Simulation summary

Ba3CaGe2O8 in P-3m1, O-site H (2-fold site), site fraction 1/16 by hybrid DFT (HSE06) => energy of substitution 5.66 eV
(100)-oriented Sc5GeS5 surface in C2/m, t_film = 11.0 Å by DFT (r2SCAN) => N(E) within ~0.2 eV of EF 0.395 states/eV per atom
Li5Cu in Amm2 by hybrid DFT (HSE06) => N(E) within ~0.4 eV of EF 0.332 states/eV per atom
MnNi3Te3Se in R3m by DFT (PBEsol) => crystal density 6.923 g cm⁻³, mean NN distance 2.338 Å, lattice parameter along the a axis 7.762 Å, length of lattice vector c 9.555 Å, average nearest-neighbor distance around Se (CN = 4) 2.278 Å, average nearest-neighbor distance around Te (CN = 4) 2.451 Å